We ran HISS on C on Al's site in wurtzite AlN (P63mc) (net spin 1 μB at charge -2 and 0 μB at charge -3, in a metastable form at charge -3) (remark: it has rearranged away from the named sites; one charge is never the lowest (negative U); such values missed their lab check) and found that its relaxation energy (charge -2, from the geometry of charge -3) is 1.38 eV and its relaxation energy (charge -3, from the geometry of charge -2) is 2.15 eV.